DFT results

| formula | symmetry | system | method | remark | ionization potential [eV] | measured |
|---|---|---|---|---|---|---|
| (100)-oriented TlYNi$_{2}$O$_{7}$ surface | No. 74 | spin-unpolarized | r²SCAN+U | - | 5.31 | - |
| TmBO3 | C2/c | (010) surface | r²SCAN | 4f levels left out | 6.52 | - |
| (0001)-oriented Ga$_{4}$Al$_{2}$O$_{9}$ surface | No. 165 | - | r²SCAN | - | 6.82 | - |
| (001)-oriented ordered PbTe$_{0.2}$S$_{0.8}$ surface | No. 87 | - | r²SCAN | - | 4.71 | - |
| (102)-oriented MgGa$_{2}$SiP$_{4}$ surface | No. 121 | - | r²SCAN | - | 5.63 | - |
| (114)-oriented ZnBe$_{3}$Se$_{4}$ surface | No. 115 | - | r²SCAN+rVV10 | - | 6.14 | - |
| (001)-oriented CuAl$_{4}$As$_{3}$Te$_{2}$ surface | No. 119 | - | r²SCAN | - | 5.53 | - |
| (0001)-oriented K$_{2}$BaS$_{2}$ surface | No. 164 | - | r²SCAN | - | 2.70 | - |
| (0001)-oriented CsScP$_{2}$S$_{6}$ surface | No. 149 | - | r²SCAN+rVV10 | - | 4.04 | - |
| (10$\bar{1}$)-oriented pseudowollastonite-type strontium germanate surface | - | - | r²SCAN | - | 6.63 | - |
| (10$\bar{1}$4)-oriented LaIn(BO$_{3}$)$_{2}$ surface | No. 148 | - | r²SCAN | - | 6.23 | - |
| NaPb2IO6 | Pa-3 | (110) surface | r²SCAN | - | 6.23 | - |
| Sr3(AsO4)2 | R-3m | (0001) surface | r²SCAN | - | 4.89 | - |
| (100)-oriented ordered Ge$_{0.5}$Si$_{0.5}$Se$_{2}$ surface | No. 82 | - | r²SCAN+rVV10 | - | 5.89 | - |
| F6 Rb3 Tb1 (101) | I4/mmm, no. 139 | - | r²SCAN | 4f levels left out | 6.31 | - |
| (100)-oriented ThGe$_{4}$S$_{6}$ surface | No. 2 | - | r²SCAN+rVV10 | - | 5.61 | - |
| (11$\bar{1}$)-oriented Tl$_{2}$Cd$_{2}$O$_{3}$ surface | No. 14 | - | r²SCAN | - | 4.40 | - |
| rhenium triiodide (ReI$_{3}$) | No. 166 | (11$\bar{2}$0) slab | r²SCAN | - | 5.74 | - |
| potassium fluoride (KF) | No. 194 | (11$\bar{2}$4) slab | r²SCAN | - | 6.09 | KF (Fm-3m): ionisation energy 10.44 eV (photoelectric threshold) |
| (102)-oriented La$_{2}$Si$_{2}$As$_{2}$P$_{3}$H surface | No. 4 | - | r²SCAN | - | 4.40 | - |
| sodium tantalate (NaTaO$_{3}$) | No. 167 | (01$\bar{1}$8) slab | r²SCAN | - | 7.16 | - |
| cadmium oxide (CdO) | No. 225 | (100) slab | r²SCAN | - | 4.98 | - |
| ZrI3 | Pmmn | (011) surface | r²SCAN+rVV10 | - | 4.36 | - |
| (10$\bar{1}$2)-oriented CaAs$_{2}$O$_{6}$ surface | No. 193 | - | r²SCAN | - | 7.46 | - |
| (0001)-oriented Tl$_{2}$CaTe$_{2}$ surface | No. 166 | - | r²SCAN+rVV10 | - | 3.58 | - |
| Nb3O7F | Pmmn | (100) surface | r²SCAN | - | 7.56 | - |
| (211)-oriented Zr$_{2}$TiO$_{6}$ surface | No. 14 | - | r²SCAN | - | 6.80 | - |
| (111)-oriented pyrite-type germanium dioxide surface | - | - | r²SCAN | - | 8.04 | - |
| Rb4SnO4 | I41/acd | (100) surface | r²SCAN | - | 2.99 | - |
| (110)-oriented Ba$_{2}$BiO$_{4}$ surface | No. 139 | - | r²SCAN | - | 4.78 | - |
| (10$\bar{1}$1)-oriented Co$_{3}$IrGe$_{3}$Sb$_{6}$Te$_{3}$ surface | No. 148 | spin-unpolarized | r²SCAN | - | 4.70 | - |
| (010)-oriented Cs$_{3}$Bi$_{2}$NbV$_{2}$O$_{12}$ surface | No. 15 | - | r²SCAN | - | 5.11 | - |